SiH2I on Si-terminated TaSi2(10-12) by RPBE//rev-vdW-DF2 (remark: the same calculation in rev-vdW-DF2 missed its lab check) => formation energy w.r.t. SiH4(g) + HI(g) + H2(g) -0.98 eV
Cp adsorbed on Mo(110) precovered with 11.4 O per nm², 1.75 nm² cell by rev-vdW-DF2 (remark: this method missed its lab check on clean surfaces; the layer has a lower arrangement that the search missed) => formation energy ΔE_f with respect to gaseous CH4 and H2 4.44 eV
near-interfacial V_O in an amorphous Al2O3/InGaZn4O7 bilayer, both layers amorphous, with the Fermi level at the a-InGaZn4O7 VBM and O2 molecules as reference state, 5.0 Å into a-InGaZn4O7 from interface 1, bonds to 1 gallium and 3 zinc by r²SCAN (remark: one site in one model; includes a wider rearrangement of the stack; a lower structure may be missing; not checked against measurements) => formation energy, charge state +2 1.23 eV
SiHI2 on Si-terminated Mo3Si(110) by rev-vdW-DF2 (remark: this method missed its lab check; some starts fell apart, so it may be short-lived) => formation energy w.r.t. HI(g) + SiH4(g) + H2(g) -3.33 eV
TiHCpCl2 adsorbed on Al-terminated Al3Ti(110) by optB88-vdW//rev-vdW-DF2 (remark: the same calculation in rev-vdW-DF2 missed its lab check) => reaction energy to form it from solid titanium and gaseous CH4, HCl and H2 0.32 eV
cyclo-CH(O)CHCHCHCH adsorbed on Ru(10-11) by r²SCAN+rVV10//rev-vdW-DF2 (remark: the same calculation in rev-vdW-DF2 missed its lab check) => formation energy w.r.t. H2O(g) + CH4(g) + H2(g) 4.29 eV
Al(dmap) adsorbed on Al-terminated θ-CuAl2(001) precovered with 2.7 dmap per nm², 1.83 nm² cell, dmap: 1-dimethylamino-2-propoxide by r²SCAN+rVV10//rev-vdW-DF2 (remark: the same calculation in rev-vdW-DF2 missed its lab check on clean surfaces; the surface itself rearranges; the search may have missed a lower arrangement of the layer) => reaction energy of formation from solid aluminum and the gases CH4, H2O, NH3 and H2 5.25 eV
O2 interstitial in amorphous In-Ga oxide with a cation ratio of In:Ga = 2:1, at a site beside a void where it rests at charge 0 as a triplet O2 molecule, with O bonded to Ga at 2.33 Å, and O bonded to In at 2.41 Å, Fermi level at the conduction band minimum, against O2 gas by r²SCAN (remark: a learned potential made the glass; not checked against measurements, and a related check on crystals missed; without dispersion; one site in one model; includes a lasting rearrangement of the glass) => formation energy of the defect in the -2 charge state 0.41 eV
CH3CH(CH2)NC(CH3)NC(CH2)CH2 on Cu(111) by r²SCAN+rVV10//rev-vdW-DF2 (remark: the same calculation in rev-vdW-DF2 missed its lab check) => formation energy w.r.t. CH4(g) + NH3(g) + H2(g) 8.94 eV
F_O defect in a-In-Ga-Zn-O with a cation ratio of In:Ga:Zn = 1:2:1, O site, original bond lengths Zn–O 1.99 Å, In–O 2.16 and 2.23 Å, Ga–O 2.18 Å, E_F at the CBM, referenced to ½F2 and ½O2 by HSE (remark: a learned potential made the glass; not checked against measurements; one site in one model; includes a lasting rearrangement of the glass) => formation energy of the defect in the -1 charge state -0.08 eV
a-In-Ga-Zn-O (In:Ga:Zn = 5:1:3) containing an Cl_i defect, at a site where it rests at charge -1 as a chloride ion, with Cl bonded to In at 2.38 Å, Zn at 2.50 Å, Ga at 2.67 Å, Fermi level at the conduction band minimum, against ½Cl2 by HSE06 (relaxed in HSE06) (remark: a learned potential made the glass; not checked against measurements; one site in one model) => formation energy of the defect in the -1 charge state -0.46 eV
interstitially incorporated H close to where the HfO2/SiO2 stack meets a strained Si0.5Ge0.5(001) layer pseudomorphic to Si, 6.7 Å into the Si0.5Ge0.5 from interface 1, the upper (001) face of Si0.5Ge0.5 against SiO2, bonded to 1 Ge + 1 Si at charge +1, bonded to 1 Si at charge -1, Fermi level at the VBM of Si0.5Ge0.5, against H2 molecules by HSE (remark: one site in one model; includes a wider rearrangement of the stack; its depth differs with its charge; not checked against measurements) => formation energy, charge state +1 1.22 eV
CH2NCH on the silicon-terminated IrSi(011) surface, Miller index referred to axes b < a < c by RPBE//rev-vdW-DF2 (remark: the same calculation in rev-vdW-DF2 missed its lab check) => formation energy w.r.t. CH4(g) + NH3(g) + H2(g) 3.46 eV
Cl_O defect in a-In-Ga-Zn-O with a cation ratio of In:Ga:Zn = 1:3:6, oxygen position formerly bound to gallium (1.83 Å) and zinc (1.94, 1.94, 2.40 Å), electron chemical potential at the CBM, atomic references ½Cl2 and ½O2 by DD-PBE0 (remark: a learned potential made the glass; not checked against measurements; one site in one model; includes a lasting rearrangement of the glass) => formation energy of the defect in the -1 charge state 3.35 eV
SiClCH3 on Ni-terminated delta-Ni2Si(100) (axes b < a < c) by optB88-vdW//rev-vdW-DF2 (remark: the same calculation in rev-vdW-DF2 missed its lab check; some starts fell apart, so it may be short-lived) => formation energy relative to CH4(g), SiH4(g), HCl(g) and H2(g) -1.80 eV
interstitial O in amorphous Ga-Zn oxide (Ga:Zn = 1:2), at a site where it rests at charge 0 as a peroxide ion, with O bonded to Zn at 1.92 Å, Zn at 2.08 Å, and O bonded to Ga at 1.88 Å, Zn at 2.03 Å, Fermi level at the conduction band minimum, against ½O2 by HISS (remark: a learned potential made the glass; not checked against measurements, and a related check on crystals missed; one site in one model; includes a lasting rearrangement of the glass) => formation energy of the defect in the -2 charge state -2.49 eV
Mo(NH2)(CO) adsorbate on the mixed molybdenum/nitrogen termination of beta-Mo2N(001) by optB88-vdW//rev-vdW-DF2 (remark: the same calculation in rev-vdW-DF2 missed its lab check) => reaction energy of formation from solid molybdenum and the gases CH4, H2O, NH3 and H2 0.70 eV
CHNC(CH3)NC on Ir(111) by rev-vdW-DF2 (remark: this method missed its lab check) => formation energy w.r.t. CH4(g) + NH3(g) + H2(g) 4.29 eV
Cl_O in a-In2O3, mean over 3 sites with 3 In around the defect's anion, Fermi level at the conduction band minimum, against ½Cl2 and ½O2 by HSE (remark: a learned potential made the glass; not checked against measurements; some sites trap no further electrons) => formation energy of the defect in the +1 charge state 1.10 eV
Ta(CH3C(CH2)(CH3)N)(N(CH3)2)3 adsorbed on N-terminated ε-TaN(10-11) by r²SCAN+rVV10//rev-vdW-DF2 (remark: the same calculation in rev-vdW-DF2 missed its lab check) => reaction energy to form it from solid tantalum and gaseous CH4, NH3 and H2 4.51 eV
extra hydrogen atom in an interstitial position near the boundary between Al2O3 (amorphous) and In2O3(001) (bixbyite), 7.3 Å into the bixbyite In2O3 from interface 1, bonded to 1 O at charge +1, bonded to 2 In at charge -1, Fermi level at the VBM of bixbyite In2O3, against H2 molecules by HISS (remark: one site in one model; its depth differs with its charge; not checked against measurements) => formation energy, charge state +1 -3.39 eV
cyclo-[CH2CH2CHCHCH] on Si-terminated Mo5Si3(110) by r²SCAN+rVV10//rev-vdW-DF2 (remark: the same calculation in rev-vdW-DF2 missed its lab check) => formation energy ΔE_f with respect to gaseous CH4 and H2 4.69 eV
peroxide state of self-trapped holes (charge +2) in amorphous In-Zn oxide with cation ratio In:Zn = 1:2, average for sites at the top of the valence band, Fermi energy at the bottom of the conduction band, relative to the film without the defect by HISS (remark: a learned potential made the glass; not checked against measurements, and a related check on crystals missed) => formation energy of the defect in the +2 charge state 3.73 eV
interstitial hydrogen near the interface between amorphous Al2O3 and the underlying amorphous In3GaZn2O8, site in a-In3GaZn2O8 at 2.1 Å from interface no. 1, bound to 1 O in the +1 state and to 1 In plus 1 Zn in the -1 state, Fermi energy at the a-In3GaZn2O8 valence band edge, vs. H2 molecules by r²SCAN (remark: one site in one model; not checked against measurements) => formation energy, charge state -1 2.51 eV